Calculations on the reaction O-H* + O-VO(OiPr)2* → (O)2VO(OiPr)* + iPrOH (later ligand exchange; following O-H* + VO(OiPr)3 → O-VO(OiPr)2* + iPrOH; the grafted V is bonded to one O of the surface) on amorphous SiO2 with 4.1 OH/nm² (1.45 nm² slab cell) with r2SCAN+rVV10 (remark: one patch of a glass that a learned potential made) yield a q_Bader of the reacting V atom at the TS of 2.29 e.

With r2SCAN ΔSCF on r2SCAN+rVV10 geometries, we obtain for an O atom (bonded to H and O, and to Hf of the surface; donating an H bond to F) of intact adsorbed H2O2 on fluorinated monoclinic HfO2(-111) surface (18.3 F/nm²) (adsorbed at a surface density of 0.76 × 10¹⁴ per cm²) (remark: its lab check passed, but had no case like this; the surface is metastable, as it has a lower form; a bond of the surface opens) an initial-state component of the O 1s binding energy shift with respect to the substrate line of 2.26 eV.

Calculations on the V_Al–P complex in AlTi2C (space group P63/mmc) (P coordinated by 6 Ti and 6 Al, vacancy formation energy included, P from PH3 releasing H2, removed Al referenced to elemental Al) with RPBE on rescaled r2SCAN geometries (remark: not checked against measurements) yield a solution energy without ZPE correction of -0.49 eV and an E_sol incl. r2SCAN ZPE of -0.69 eV.

With r²SCAN, we obtain for HfC (space group Fm-3m) (in tension along [100], other stresses relaxed) (remark: past the first instability in r2SCAN) an ε_trans (⊥ load, ⊥ [010]) at ε_axial = +25% of -2.6 %.